Simulation summary

We ran B2GP-PLYP-D3(BJ)//ωB97X-D3(BJ) on dissociative electron ionisation of an isolated AlCl(SH) molecule into Al(SH)⁺, atomic chlorine and 2 outgoing electrons (remark: not checked against measurements) and found that its thermochemical reaction threshold ΔE(0 K) is 11.76 eV.
When β-Ga<sub>2</sub>O<sub>3</sub> (C2/m) with substitutional W_Ga at a concentration of 1.6×10²¹ cm⁻³ (4.17% of Ga sites) (periodic neutral impurity centers of C<sub>1h</sub> symmetry, 6 O in the first coordination shell, pristine r2SCAN lattice vectors, non-SOC calculation) is calculated with r²SCAN (remark: not checked against measurements; dopant states pin the Fermi level, so the carrier count is an estimate), the electron Fermi energy referenced to the conduction band edge is 0.402 eV.
When an O atom (bonded to C; O-C 1.14 Å; one of 2 alike) of intact adsorbed Ni(CO)4 on bare, unpassivated (110) NiAl (at a coverage of 1.08/nm²) is calculated with RPBE ΔSCF on r²SCAN+rVV10 geometries (remark: not checked against measurements; partly dissociated, with a bond stretched by over 18%; at best metastable, as a reacted form is lower), the O 1s binding energy shift relative to O bonded to C in gas-phase Ni(CO)<sub>4</sub> (work function of the adsorbate-free surface added) is -2.45 eV.
We ran rev-vdW-DF2 on CH(ads) on Mo<sub>3</sub>Si(110) with Si termination (remark: this method missed its lab check) and found that its formation energy relative to CH<sub>4</sub>(g) and H<sub>2</sub>(g) is 1.29 eV.